Q: What does HSE give for Sr$_{\mathrm{Zr}}$ in baddeleyite (ZrO$_2$) (charge -1, spin 1/2, about C1 symmetry, nucleus: Zr with 7 O at 2.03 to 2.32 Å, 3.92 Å from the atom with the most spin) (remark: this charge is never the stable one; the sign means little, as η is near 1)?
A: The ⁹¹Zr nuclear quadrupole coupling constant (NQCC) is -21.4 MHz and the η is 0.93.